intermetallic Ti2Nb6Mo [P-1, no. 2] / r2SCAN / formation energy: 0.0 eV per atom
Ra2CdAs2 [Cmc21] / r2SCAN+rVV10 / formation energy: -1.0 eV per atom
intermetallic Sr2SnBi2 [P4/mbm, no. 127] / r2SCAN+rVV10 / formation energy: -0.7 eV per atom
BaLaGa [P4/nmm] / r2SCAN / formation energy: -0.4 eV per atom
intermetallic Mg3Ag2Ga9 [Immm, no. 71] / r2SCAN / formation energy: -0.1 eV per atom
Mg2Pt9Cu [P4/mmm] / r2SCAN / formation energy: -0.5 eV per atom
lithium beryllium fluoride Li4BeF6 [Cc, no. 9] / r2SCAN / formation energy: -3.2 eV per atom
TiTe2O6 [P21/c, no. 14] / r2SCAN / formation energy: -1.8 eV per atom
V5Mo4Cr2 [P-1] / r2SCAN / formation energy: 0.0 eV per atom
KSbP2Se6 [P21, no. 4] / r2SCAN+rVV10 / formation energy: -0.4 eV per atom
Ag2CuP4O12 [C2/c] / r2SCAN / formation energy: -1.8 eV per atom
Na6HgTe4 [Imm2] / r2SCAN+rVV10 / formation energy: -0.9 eV per atom
Fr4NpO5 [I4] / r2SCAN+U / formation energy: -2.2 eV per atom
cesium chromium plutonium oxide Cs2CrPu3O12 [C2/m, no. 12] / r2SCAN+U / formation energy: -2.4 eV per atom
Zn2Na2Si2O7 [Ama2, no. 40] / r2SCAN / formation energy: -2.4 eV per atom
Cr2Ru [Fd-3m] / r2SCAN / formation energy: 0.2 eV per atom
intermetallic VMn3Ru4 [Pmmm, no. 47] / r2SCAN / formation energy: -0.2 eV per atom
Zr9Mo4Rh [P63/mmc] / r2SCAN / formation energy: -0.2 eV per atom
intermetallic SrInSn4 [Immm, no. 71] / r2SCAN / formation energy: -0.3 eV per atom
lithium magnesium cadmium chloride Li2MgCdCl6 [R3, no. 146] / r2SCAN / formation energy: -1.9 eV per atom
intermetallic Ni2RuRh [I-4m2, no. 119] / r2SCAN / formation energy: 0.1 eV per atom
intermetallic Re4Al11 [P-1, no. 2] / r2SCAN / formation energy: -0.4 eV per atom
Ba5Sr4In4 [I4/m] / r2SCAN / formation energy: -0.4 eV per atom
strontium nickel protactinium oxide Sr2NiPaO6 [C2/m, no. 12] / r2SCAN+U / formation energy: -2.9 eV per atom